We ran r2SCAN with HSE06 band edges on a B dopant on a Si site (B_Si) in K6Si2O7 (No. 14) and found that its classical barrier for nonradiative electron capture in the 0 charge state is 0.22 eV and its PL band maximum ħω_max for radiative capture of a CBM electron in charge state 0 is 1.20 eV. We ran r2SCAN with HSE06 band edges on Al on Ti's site in Sr2TiO(PO4)2 (Cc) (remark: further charges may be stable) and found that its classical barrier for nonradiative electron capture in the 0 charge state is 0.21 eV. We ran r2SCAN with HSE06 band edges on a vanadium dopant on a Ti site in TiGeO4 (No. 65) and found that its classical hole capture barrier from the configuration coordinate diagram (initial charge 0) is 0.23 eV. When Sb on Ge's site in Bi4Ge3O12 (I-43d) is calculated with r2SCAN with HSE06 band edges, the classical barrier for nonradiative electron capture in the 0 charge state is 0.17 eV.